Computed values

reaction Ru(dmpd)2* + H* → Ru(dmpd)* + Hdmpd* on Ru(0001), Hdmpd: 2,4-dimethyl-1,3-pentadiene, dmpd: 2,4-dimethylpentadienyl by rev-vdW-DF2 (remark: the saddle is only one stage's, and another may be higher; DFT didn't follow the whole path) -> dTS(Ru-C), breaking bond 2.15 Å, C···H distance in the TS geometry (bond making) 1.64 Å, magnitude of the imaginary vibrational wavenumber at the saddle point, slab kept rigid 767 1/cm, net atomic Bader charges summed over the adsorbate in the transition state -0.30 e, E_ZPE(TS) − E_ZPE(IS) -0.12 eV
the reaction Ru(cyclo[CH2CHCHCHCHCH])(CO)3* → Ru(CO)3* + cyclo[CH2CHCHCHCHCH]* on Al-terminated RuAl(100) by rev-vdW-DF2 -> dTS(Ru-C), breaking bond 2.73 Å, magnitude of the imaginary vibrational wavenumber at the saddle point, slab kept rigid 96 1/cm, net atomic Bader charges summed over the adsorbate in the transition state -2.62 e, E_ZPE(TS) − E_ZPE(IS) -0.02 eV
reaction Ru(CO)* → Ru* + CO* on Ru/Si-terminated CsCl-type RuSi(110) by rev-vdW-DF2 -> dTS(Ru-C), breaking bond 2.37 Å, magnitude of the imaginary vibrational wavenumber at the saddle point, slab kept rigid 135 1/cm, net atomic Bader charges summed over the adsorbate in the transition state -0.90 e, E_ZPE(TS) − E_ZPE(IS) -0.03 eV